Computed values

At the DFT-r2SCAN level, vacancy-mediated migration of Sb in RhSi in Pnma, no. 62 (substitutional on the Si site, paired with a Si vacancy, b < a < c setting) shows a net Bader charge of the Sb atom in the transition state of 0.45 e, a magnetic moment of Sb at the transition state of 0 Bohr magnetons, a transition-state relaxation volume of 8.6 Å3, a d_min(Sb-Rh) at the TS of 2.44 Å and a d_min(Sb-Si) at the TS of 2.54 Å.

At the DFT-r2SCAN level, an additional antimony atom in the amorphous W₅₀Si₂₀N₃₀ matrix (optimized from starting points in the largest free-volume pockets, avg. over sites) (remark: a learned potential made the glass) shows a Bader partial charge of antimony at the transition state of the lowest-activation-energy hop of -0.15 e, a Sb Bader volume in the transition state for the lowest-barrier migration hop of 21.8 Å3, a magnetic moment of Sb at the saddle point of the lowest-barrier hop of 0 Bohr magnetons and a Sb nearest-neighbor distance in the transition state of the easiest hop of 2.65 Å.